Simulation summary

indium gallium oxide (amorphous, 1 In per 5 Ga), Ga atom (neighbours O at 1.84, 1.86, 1.87 and 1.89 Å; nearest metal Ga at 3.08 Å; 4.4 Å from the defect) at an O vacancy (charge +1; the missing O was bonded to 1 In and 2 Ga; nearest metals Ga at 1.6 Å, Ga at 1.7 Å, In at 2.6 Å, Ga at 3.3 Å and In at 3.7 Å) by HSE06 on r2SCAN geometries (remark: not checked against measurements; a learned potential made the glass; this method's Ga and In couplings were 30 to 70% too small in two measured radicals; the isotropic part lacks core polarization; this form is never the stable one in HSE06) -> ⁶⁹Ga Fermi-contact hyperfine constant 80.5 MHz, gallium-69 principal hyperfine value of least magnitude 76.8 MHz, principal ⁶⁹Ga HFCC (middle in magnitude) 77.4 MHz, largest-magnitude principal value of the ⁶⁹Ga hyperfine tensor 87.4 MHz
gallium zinc oxide (amorphous, 1 Ga per 1 Zn), Ga atom (neighbours O at 1.81, 1.85 and 1.90 Å; H at 1.62 Å; nearest metal Zn at 3.00 Å; 1.62 Å from the defect) at an O vacancy holding one H (charge 0; as H on metal; the missing O was bonded to 2 Ga and 1 Zn; nearest metals Zn at 1.8 Å, Ga at 1.9 Å, Ga at 2.1 Å, Zn at 3.4 Å and Ga at 3.5 Å) by HSE06 on r2SCAN geometries (remark: not checked against measurements; a learned potential made the glass; this method's Ga and In couplings were 30 to 70% too small in two measured radicals; the isotropic part lacks core polarization; this form is never the stable one in HSE06) -> ⁶⁹Ga Fermi-contact hyperfine constant 414 MHz, gallium-69 principal hyperfine value of least magnitude 395 MHz, principal ⁶⁹Ga HFCC (middle in magnitude) 396 MHz, largest-magnitude principal value of the ⁶⁹Ga hyperfine tensor 451 MHz
gallium zinc oxide (amorphous, 2 Ga per 1 Zn), Ga atom (neighbours O at 1.86, 1.86, 1.89 and 1.94 Å; nearest metal Ga at 3.09 Å; 4.28 Å from the defect) at an O vacancy (charge +1; the missing O was bonded to 2 Ga and 2 Zn; nearest metals Ga at 1.8 Å, Ga at 2.0 Å, Zn at 2.5 Å, Zn at 2.5 Å and Zn at 2.8 Å) by DFT (r2SCAN) (remark: not checked against measurements; a learned potential made the glass; this method's Ga and In couplings were 30 to 70% too small in two measured radicals; the isotropic part lacks core polarization; this form is never the stable one in HSE06) -> ⁶⁹Ga Fermi-contact hyperfine constant 429 MHz, gallium-69 principal hyperfine value of least magnitude 421 MHz, principal ⁶⁹Ga HFCC (middle in magnitude) 421 MHz, largest-magnitude principal value of the ⁶⁹Ga hyperfine tensor 445 MHz
a-InGaZnO (In:Ga:Zn = 1:3:2), Ga atom (neighbours O at 1.83, 1.86, 1.88 and 1.93 Å; nearest metal Zn at 2.79 Å; 3.61 Å from the defect) at interstitial H (charge 0; as H on metal; nearest metals Zn at 1.7 Å, Ga at 2.8 Å, Ga at 2.8 Å, Zn at 3.0 Å and Zn at 3.1 Å) by DFT (r2SCAN) (remark: a learned potential made the glass; the structure isn't a minimum in HSE06; this method's Ga and In couplings were 30 to 70% too small in two measured radicals; the isotropic part lacks core polarization; this form is never the stable one in HSE06) -> ⁶⁹Ga Fermi-contact hyperfine constant -30.7 MHz, gallium-69 principal hyperfine value of least magnitude -28.9 MHz, principal ⁶⁹Ga HFCC (middle in magnitude) -31.2 MHz, largest-magnitude principal value of the ⁶⁹Ga hyperfine tensor -32.2 MHz
Ga2O3 in the amorphous state, Ga atom (neighbours O at 1.80, 1.88, 1.90 and 1.94 Å; nearest metal Ga at 2.84 Å; 2.12 Å from the defect) at an O vacancy (charge +1; the missing O was bonded to 3 Ga; nearest metals Ga at 1.7 Å, Ga at 2.1 Å, Ga at 2.4 Å, Ga at 2.6 Å and Ga at 3.3 Å) by HSE06 on r2SCAN geometries (remark: not checked against measurements; a learned potential made the glass; this method's Ga and In couplings were 30 to 70% too small in two measured radicals; the isotropic part lacks core polarization; this form is never the stable one in HSE06) -> ⁶⁹Ga Fermi-contact hyperfine constant 122 MHz, gallium-69 principal hyperfine value of least magnitude 105 MHz, principal ⁶⁹Ga HFCC (middle in magnitude) 106 MHz, largest-magnitude principal value of the ⁶⁹Ga hyperfine tensor 153 MHz
gallium zinc oxide (amorphous, 5 Ga per 1 Zn), Ga atom (neighbours O at 1.82, 1.83 and 1.89 Å; nearest metal Ga at 2.72 Å; 1.71 Å from the defect) with the most spin in its sphere at an O vacancy (charge +1; the missing O was bonded to 3 Ga; nearest metals Ga at 1.6 Å, Ga at 1.7 Å, Ga at 2.6 Å, Ga at 3.3 Å and Ga at 3.4 Å) by DFT (r2SCAN) (remark: not checked against measurements; a learned potential made the glass; the structure isn't a minimum in HSE06; this method's Ga and In couplings were 30 to 70% too small in two measured radicals; the isotropic part lacks core polarization; this form is never the stable one in HSE06) -> ⁶⁹Ga Fermi-contact hyperfine constant 881 MHz, gallium-69 principal hyperfine value of least magnitude 822 MHz, principal ⁶⁹Ga HFCC (middle in magnitude) 825 MHz, largest-magnitude principal value of the ⁶⁹Ga hyperfine tensor 997 MHz
amorphous InGaZnO4, Ga atom (neighbours O at 1.89, 1.94, 1.97 and 1.99 Å; H at 1.64 Å; nearest metal In at 2.97 Å; 1.64 Å from the defect) at an O vacancy holding one H (charge 0; as H on metal; the missing O was bonded to 2 In, 1 Ga and 1 Zn; nearest metals Ga at 2.1 Å, In at 2.2 Å, Zn at 2.3 Å, In at 2.3 Å and Zn at 3.3 Å) by LAK on r2SCAN geometries (remark: not checked against measurements; a learned potential made the glass; the structure isn't a minimum in HSE06; it may ionize in a larger cell; the isotropic part lacks core polarization; this form is never the stable one in HSE06) -> ⁶⁹Ga Fermi-contact hyperfine constant 180 MHz, gallium-69 principal hyperfine value of least magnitude 171 MHz, principal ⁶⁹Ga HFCC (middle in magnitude) 172 MHz, largest-magnitude principal value of the ⁶⁹Ga hyperfine tensor 199 MHz
indium gallium oxide (amorphous, 2 In per 1 Ga), Ga atom (neighbours O at 1.82, 1.84, 1.84 and 1.88 Å; nearest metal In at 3.05 Å; 4.82 Å from the defect) at an O vacancy (charge +1; the missing O was bonded to 2 In and 2 Ga; nearest metals Ga at 1.8 Å, Ga at 1.9 Å, In at 2.6 Å, In at 2.9 Å and Ga at 3.4 Å) by HSE06 on r2SCAN geometries (remark: not checked against measurements; a learned potential made the glass; this method's Ga and In couplings were 30 to 70% too small in two measured radicals; the isotropic part lacks core polarization; this form is never the stable one in HSE06) -> ⁶⁹Ga Fermi-contact hyperfine constant 79.1 MHz, gallium-69 principal hyperfine value of least magnitude 75.3 MHz, principal ⁶⁹Ga HFCC (middle in magnitude) 75.8 MHz, largest-magnitude principal value of the ⁶⁹Ga hyperfine tensor 86.1 MHz
amorphous In-Ga-Zn oxide (In:Ga:Zn = 2:3:1), Ga atom (neighbours O at 1.84, 1.87, 1.88 and 1.88 Å; nearest metal Ga at 3.23 Å; 4.31 Å from the defect) at an O vacancy holding one H (charge 0; as H on metal; the missing O was bonded to 2 In and 2 Ga; nearest metals In at 1.7 Å, Zn at 1.8 Å, Ga at 2.2 Å, Ga at 3.2 Å and Ga at 3.6 Å) by DFT (r2SCAN) (remark: not checked against measurements; a learned potential made the glass; it may ionize in a larger cell; this method's Ga and In couplings were 30 to 70% too small in two measured radicals; the isotropic part lacks core polarization; this form is never the stable one in HSE06) -> ⁶⁹Ga Fermi-contact hyperfine constant 115 MHz, gallium-69 principal hyperfine value of least magnitude 112 MHz, principal ⁶⁹Ga HFCC (middle in magnitude) 112 MHz, largest-magnitude principal value of the ⁶⁹Ga hyperfine tensor 121 MHz
a-InGaZnO (In:Ga:Zn = 3:1:1), Ga atom (neighbours O at 1.86, 1.93, 1.96 and 2.04 Å; nearest metal Zn at 2.90 Å; 1.7 Å from the defect) at an O vacancy (charge +1; the missing O was bonded to 3 In and 1 Ga; nearest metals Ga at 1.7 Å, In at 2.2 Å, In at 2.5 Å, In at 2.9 Å and In at 3.4 Å) by HSE06 on r2SCAN geometries (remark: not checked against measurements; a learned potential made the glass; this method's Ga and In couplings were 30 to 70% too small in two measured radicals; the isotropic part lacks core polarization; this form is never the stable one in HSE06) -> ⁶⁹Ga Fermi-contact hyperfine constant 760 MHz, gallium-69 principal hyperfine value of least magnitude 720 MHz, principal ⁶⁹Ga HFCC (middle in magnitude) 721 MHz, largest-magnitude principal value of the ⁶⁹Ga hyperfine tensor 838 MHz
amorphous In-Ga-Zn oxide (In:Ga:Zn = 1:3:6), Ga atom (neighbours O at 1.83, 1.84, 1.87 and 1.90 Å; nearest metal Zn at 2.96 Å; 2.39 Å from the defect) at interstitial H (charge 0; as H on metal; nearest metals Zn at 1.8 Å, Zn at 1.8 Å, Ga at 2.4 Å, Ga at 2.7 Å and Zn at 3.0 Å) by LAK on r2SCAN geometries (remark: a learned potential made the glass; the structure isn't a minimum in HSE06; the isotropic part lacks core polarization; this form is never the stable one in HSE06) -> ⁶⁹Ga Fermi-contact hyperfine constant -37.6 MHz, gallium-69 principal hyperfine value of least magnitude -36.9 MHz, principal ⁶⁹Ga HFCC (middle in magnitude) -37.8 MHz, largest-magnitude principal value of the ⁶⁹Ga hyperfine tensor -38.2 MHz
amorphous In-Ga oxide (In:Ga = 1:2), Ga atom (neighbours O at 1.81, 1.82 and 1.91 Å; nearest metal Ga at 3.18 Å; 1.68 Å from the defect) with the most spin in its sphere at an O vacancy (charge +1; the missing O was bonded to 2 In and 1 Ga; nearest metals Ga at 1.7 Å, In at 2.0 Å, In at 2.3 Å, Ga at 3.4 Å and Ga at 3.4 Å) by HSE06 on r2SCAN geometries (remark: not checked against measurements; a learned potential made the glass; this method's Ga and In couplings were 30 to 70% too small in two measured radicals; the isotropic part lacks core polarization; this form is never the stable one in HSE06) -> ⁶⁹Ga Fermi-contact hyperfine constant 1287 MHz, gallium-69 principal hyperfine value of least magnitude 1227 MHz, principal ⁶⁹Ga HFCC (middle in magnitude) 1229 MHz, largest-magnitude principal value of the ⁶⁹Ga hyperfine tensor 1404 MHz
a-InGaZnO (In:Ga:Zn = 1:2:1), Ga atom (neighbours O at 1.80, 1.83, 1.87 and 1.96 Å; nearest metal Ga at 2.96 Å; 2.59 Å from the defect) at interstitial H (charge 0; as H on metal; nearest metals Zn at 1.6 Å, Ga at 2.6 Å, Zn at 3.2 Å, Ga at 3.4 Å and In at 3.4 Å) by HSE06 on r2SCAN geometries (remark: a learned potential made the glass; the structure isn't a minimum in HSE06; this method's Ga and In couplings were 30 to 70% too small in two measured radicals; the isotropic part lacks core polarization; this form is never the stable one in HSE06) -> ⁶⁹Ga Fermi-contact hyperfine constant -18.3 MHz, gallium-69 principal hyperfine value of least magnitude -17.9 MHz, principal ⁶⁹Ga HFCC (middle in magnitude) -18.3 MHz, largest-magnitude principal value of the ⁶⁹Ga hyperfine tensor -18.7 MHz
a-InGaZnO (In:Ga:Zn = 3:2:1), Ga atom (neighbours O at 1.80, 1.80 and 1.87 Å; nearest metal In at 2.99 Å; 2.08 Å from the defect) at an O vacancy (charge +1; the missing O was bonded to 1 In and 2 Ga; nearest metals Ga at 1.8 Å, Ga at 2.1 Å, In at 2.6 Å, Ga at 3.3 Å and Zn at 3.6 Å) by LAK on r2SCAN geometries (remark: not checked against measurements; a learned potential made the glass; it may ionize in a larger cell; the isotropic part lacks core polarization; this form is never the stable one in HSE06) -> ⁶⁹Ga Fermi-contact hyperfine constant 335 MHz, gallium-69 principal hyperfine value of least magnitude 314 MHz, principal ⁶⁹Ga HFCC (middle in magnitude) 316 MHz, largest-magnitude principal value of the ⁶⁹Ga hyperfine tensor 375 MHz
gallium zinc oxide (amorphous, 1 Ga per 2 Zn), Ga atom (neighbours O at 1.81, 1.81 and 1.92 Å; nearest metal Zn at 2.55 Å; 3.02 Å from the defect) with the most spin in its sphere at an O vacancy holding one H (charge 0; as H on metal; the missing O was bonded to 2 Ga and 1 Zn; nearest metals Zn at 1.6 Å, Ga at 1.8 Å, Zn at 3.0 Å, Ga at 3.0 Å and Zn at 3.4 Å) by DFT (r2SCAN) (remark: not checked against measurements; a learned potential made the glass; this method's Ga and In couplings were 30 to 70% too small in two measured radicals; the isotropic part lacks core polarization; this form is never the stable one in HSE06) -> ⁶⁹Ga Fermi-contact hyperfine constant 1049 MHz, gallium-69 principal hyperfine value of least magnitude 977 MHz, principal ⁶⁹Ga HFCC (middle in magnitude) 986 MHz, largest-magnitude principal value of the ⁶⁹Ga hyperfine tensor 1184 MHz
a-InGaZnO (In:Ga:Zn = 1:4:1), Ga atom (neighbours O at 1.86, 1.95, 2.00, 2.05, 2.08 and 2.10 Å; nearest metal Zn at 2.82 Å; 4.76 Å from the defect) at an O vacancy (charge +1; the missing O was bonded to 1 In and 2 Ga; nearest metals Ga at 1.8 Å, Ga at 2.0 Å, In at 3.1 Å, Ga at 3.2 Å and Zn at 3.3 Å) by LAK on r2SCAN geometries (remark: not checked against measurements; a learned potential made the glass; the isotropic part lacks core polarization; this form is never the stable one in HSE06) -> ⁶⁹Ga Fermi-contact hyperfine constant 80.4 MHz, gallium-69 principal hyperfine value of least magnitude 77.9 MHz, principal ⁶⁹Ga HFCC (middle in magnitude) 77.9 MHz, largest-magnitude principal value of the ⁶⁹Ga hyperfine tensor 85.3 MHz